DFT results

Q: What does hybrid DFT (HSE06) give for AgSnCl3 (space group No. 1)?
A: The calculated band gap Eg is 3.89 eV.

Q: What does r²SCAN+D3(BJ) give for Au4Si (space group No. 121) (uniaxial [110] strain of -4.5%, laterally clamped)?
A: The calculated band gap Eg is 0.00 eV.

Task: estimate the HISS result for WIr (space group No. 141).
Answer: calculated band gap Eg 0.00 eV

Task: estimate the hybrid DFT (HSE06) result for Ru2Al3 (space group No. 139) (applied [100]–[001] shear of +1.12%).
Answer: calculated band gap Eg 0.00 eV